First-principles data

CoCp(CO)2 adsorbed on TiN(111), with a full layer of NH in the places of the next N, intact molecule, surface coverage 1.08 nm^-2 by r²SCAN+rVV10 (remark: an idealized termination) -> Q_Bader(adsorbate), net -0.05 e, adsorbate-induced work function change -0.12 eV
Al(CH3)3I adsorbed on Mo(321) by rev-vdW-DF2 (remark: some starts fell apart, so it may be short-lived) -> adsorbate net charge from Bader charge analysis -0.57 e, ΔΦ upon adsorption (1 adsorbate per 1.11 nm²) -0.24 eV, highest harmonic wavenumber of the adsorbate 3013 cm^-1
BF₃ adsorbed on the amorphous SiO₂ surface carrying 4.1 OH per square nanometre, intact molecule, surface coverage 0.69 nm^-2 by r²SCAN+rVV10 (remark: one small patch, and a learned potential made the glass; the surface is metastable, as it has a lower form; at best metastable, as a reacted form is lower in r2SCAN+rVV10) -> Q_Bader(adsorbate), net -0.06 e, adsorption-induced change in vacuum level, ΔE_vac 0.56 eV
CHCCH on the Co/Si-terminated (110) surface of CoSi₂ by rev-vdW-DF2 -> adsorbate net charge from Bader charge analysis -1.54 e, ΔΦ upon adsorption (1 adsorbate per 1.21 nm²) -0.27 eV, highest harmonic wavenumber of the adsorbate 3064 cm^-1
CH₃CHCH₂ on O/Ir(211) at an O precoverage of 3.7 atoms/nm², cell cross-section 1.09 nm^2 by rev-vdW-DF2 -> adsorbate net charge from Bader charge analysis 0.07 e, change in work function due to adsorption -0.55 eV, highest harmonic wavenumber of the adsorbate 3106 cm^-1
c-CH₂CH₂CHCHCH/Ru(10-15) by rev-vdW-DF2 -> adsorbate net charge from Bader charge analysis -0.25 e, ΔΦ upon adsorption (1 adsorbate per 1.35 nm²) -0.43 eV, highest harmonic wavenumber of the adsorbate 3092 cm^-1
hexafluoroacetylacetone (enol) adsorbed on bare β-Ga2O3(010), intact molecule, surface coverage 0.73 nm^-2 by r²SCAN+rVV10 (remark: the surface is metastable, as it has a lower form; at best metastable, as a reacted form is lower in r2SCAN+rVV10; a bond of the surface opens) -> Q_Bader(adsorbate), net -0.14 e, adsorption-induced change in vacuum level, ΔE_vac -0.20 eV
Si(OEt)4 adsorbed on Si0.5Ge0.5(100)-(2×1), with one H on each dimer atom, coverage 0.82 per nm², intact by r²SCAN+rVV10 (remark: one random arrangement of the alloy) -> Q_Bader(adsorbate), net -0.03 e, adsorption-induced change in vacuum level, ΔE_vac -0.11 eV
Ta(CH3) adsorbed on N-terminated ε-TaN(10-11) by rev-vdW-DF2 -> adsorbate net charge from Bader charge analysis 0.83 e, ΔΦ upon adsorption (1 adsorbate per 1.12 nm²) 0.00 eV, highest harmonic wavenumber of the adsorbate 2987 cm^-1
CHCHCC on the Al/Co-terminated (110) surface of CoAl by rev-vdW-DF2 -> adsorbate net charge from Bader charge analysis -1.50 e, ΔΦ upon adsorption (1 adsorbate per 0.91 nm²) -0.29 eV, highest harmonic wavenumber of the adsorbate 3016 cm^-1
PO* on the Si-terminated RhSi(011) surface (MnP structure type, axes b < a < c) by rev-vdW-DF2 -> adsorbate net charge from Bader charge analysis -0.67 e, ΔΦ upon adsorption (1 adsorbate per 1.58 nm²) 0.14 eV, highest harmonic wavenumber of the adsorbate 669 cm^-1
imidazole adsorbed on 4H-SiC(0001), with one OH on each top Si atom, intact molecule, surface coverage 1.02 nm^-2 by r²SCAN+rVV10 (remark: an idealized termination) -> Q_Bader(adsorbate), net 0.06 e, adsorption-induced change in vacuum level, ΔE_vac -0.73 eV
PhSH adsorbed on amorphous HfO2 with 6.7 OH per nm², coverage 0.84 per nm², intact by r²SCAN+rVV10 (remark: one small patch, and a learned potential made the glass) -> Q_Bader(adsorbate), net 0.05 e, adsorption-induced change in vacuum level, ΔE_vac -0.18 eV
Ti(CH3CH(CH2)O) adsorbed on Si/Ti-terminated C54-TiSi2(131) (axes a < b < c) by rev-vdW-DF2 -> adsorbate net charge from Bader charge analysis 0.32 e, ΔΦ upon adsorption (1 adsorbate per 1.11 nm²) -0.35 eV, highest harmonic wavenumber of the adsorbate 3030 cm^-1
Pt(MeCp) adsorbed on Pt(111) by rev-vdW-DF2 -> adsorbate net charge from Bader charge analysis 0.44 e, ΔΦ upon adsorption (1 adsorbate per 1.29 nm²) -1.45 eV, highest harmonic wavenumber of the adsorbate 3161 cm^-1
CH2CC adsorbed on Co/Si-terminated CoSi(100) by rev-vdW-DF2 -> adsorbate net charge from Bader charge analysis -1.20 e, ΔΦ upon adsorption (1 adsorbate per 1.17 nm²) -0.08 eV, highest harmonic wavenumber of the adsorbate 3067 cm^-1
BCl₃ on wurtzite-type ZnO(10-10) bearing 3.0 singly coordinated OH, 3.0 bridging OH and 3.0 molecular H₂O per nm², intact molecule, surface coverage 0.75 nm^-2 by r²SCAN+rVV10 (remark: at best metastable, as a reacted form is lower in r2SCAN+rVV10; a bond of the surface opens) -> Q_Bader(adsorbate), net -0.01 e, adsorption-induced change in vacuum level, ΔE_vac 1.10 eV
HfF4 adsorbed on bare Cu(111), coverage 1.14 per nm², intact by r²SCAN+rVV10 -> Q_Bader(adsorbate), net -0.22 e, adsorbate-induced work function change 0.77 eV
SiF₄ adsorbate on a clean RuAl(110) substrate, intact molecule, surface coverage 1.00 nm^-2 by r²SCAN+rVV10 (remark: partly dissociated, with a bond stretched by over 18%; at best metastable, as a reacted form is lower in r2SCAN+rVV10) -> Q_Bader(adsorbate), net -1.04 e, adsorbate-induced work function change 0.68 eV
Hf(N(CH3)2)N adsorbed on Hf/N-terminated HfN(100) by rev-vdW-DF2 (remark: the program warned about an electronic state) -> adsorbate net charge from Bader charge analysis -0.64 e, ΔΦ upon adsorption (1 adsorbate per 1.03 nm²) 0.27 eV, highest harmonic wavenumber of the adsorbate 3026 cm^-1
Al(CH₃)/Rh(111) by rev-vdW-DF2 -> adsorbate net charge from Bader charge analysis 1.25 e, ΔΦ upon adsorption (1 adsorbate per 1.01 nm²) -0.35 eV, highest harmonic wavenumber of the adsorbate 3021 cm^-1
CHCHC adsorbed on the (110) facet of Al₃Ta with Al as the terminating layer by rev-vdW-DF2 -> adsorbate net charge from Bader charge analysis -2.74 e, ΔΦ upon adsorption (1 adsorbate per 1.4 nm²) 0.03 eV, highest harmonic wavenumber of the adsorbate 2959 cm^-1
SiCl₂CH₃ on the Ru/Si-terminated CsCl-type RuSi(110) surface by rev-vdW-DF2 -> adsorbate net charge from Bader charge analysis -0.04 e, ΔΦ upon adsorption (1 adsorbate per 0.97 nm²) -0.03 eV, highest harmonic wavenumber of the adsorbate 3030 cm^-1
octafluorocyclobutane adsorbed on amorphous InGaZnO4 with 6.9 OH per nm², coverage 0.86 per nm², intact by r²SCAN+rVV10 (remark: one small patch, and a learned potential made the glass; the surface is metastable, as it has a lower form) -> Q_Bader(adsorbate), net -0.05 e, adsorption-induced change in vacuum level, ΔE_vac -0.05 eV